Calculations on the (001) surface plane of BaTiO3 (barium metatitanate) (No. 11) (film 6.3 angstroms in thickness) with GW (G₀W₀@r²SCAN) (remark: doubtful) yield a theoretical band-gap energy of 6.29 eV. In the lab, bulk BaTiO3 (tetragonal, P4mm) shows a band gap of 3.26 eV (298 K).

Calculations on Al3Ga3Sb2PAs3 (No. 8) with GW (G₀W₀@PBEsol) yield a theoretical band-gap energy of 1.28 eV.